PET-OMat-S (machine-learned potential) predicts that W3Ta2NbAl2 in Pm, monoclinic has a volume of 16.6 Å³/atom.

HSE06 hybrid DFT gives Mn5Fe2Pt7 in P4/mmm, tetragonal (remark: not the ground state) a volume of 15.1 Å³/atom.